DFT results

According to r2SCAN+rVV10, C3H9AsN6O4 (space group P-1) has a formation enthalpy of -0.57 eV per atom.

At the r²SCAN level, MoWSi₄ (space group P4/mmm) shows a formation enthalpy of -0.39 eV per atom.

According to r²SCAN, monocalcium silicate (space group C2/c) has a formation enthalpy of -3.23 eV per atom. Measurements on CaSiO3 (wollastonite, P-1) find a formation enthalpy of -1567.3 kJ/mol (298 K).

According to r²SCAN, Zr₂CrSe₄ (space group C2/m) has a formation enthalpy of -1.34 eV per atom.

At the r²SCAN level, MnNb₄Si (space group P4/mcc) shows a formation enthalpy of -0.24 eV per atom.

At the r2SCAN+U level, PuTl₂CsCl₆ (space group P2₁/c) shows a formation enthalpy of -1.92 eV per atom.

At the r2SCAN+U+rVV10 level, TiAl₂I₂Br₆ (space group C2/m) shows a formation enthalpy of -1.18 eV per atom.

According to r²SCAN, Al₅Pd₄Rh (space group P4/mmm) has a formation enthalpy of -0.94 eV per atom.

At the r²SCAN level, CoWP (space group P-62m) shows a formation enthalpy of -0.36 eV per atom.

At the r²SCAN level, Pd₉VHf₂ (space group P4/mmm) shows a formation enthalpy of -0.68 eV per atom.

At the r2SCAN+rVV10 level, antimony(V) chloride (space group P2₁/c) shows a formation enthalpy of -0.91 eV per atom.

At the r2SCAN+U level, ZnCrTiP₃O₁₂ (space group R3c) shows a formation enthalpy of -2.56 eV per atom.